DFT results

formula & case & functional & remark & result \\
\hline
Pca2_1 HfO2 (100) slab in vacuum (6 cation layers) & polar axis c, 1×2 cell, bare, doped with 2 N for O and 1 O vacancy per 51 Å² cell, dopants in the second cation layer & r²SCAN on r²SCAN+rVV10 geometries & not checked against measurements & N solution energy E_sol (NH3 as source, H2O as by-product) 3.160 eV per N; ΔE_vac(doped) − ΔE_vac(undoped) with ΔE_vac taken as dopant-side face minus far face 0.24 eV \\
M-phase (P21/c) ZrO2 (-111) film with 6 layers of metal ions and vacuum on both sides & bare, doped with 2 N for O and 1 O vacancy per 44 Å² cell, dopants in the middle layers & LDA on r²SCAN+rVV10 geometries & not checked against measurements & N solution energy E_sol (NH3 as source, H2O as by-product) 3.160 eV per N; absolute difference in vacuum-level step between the doped and undoped films 0.21 eV \\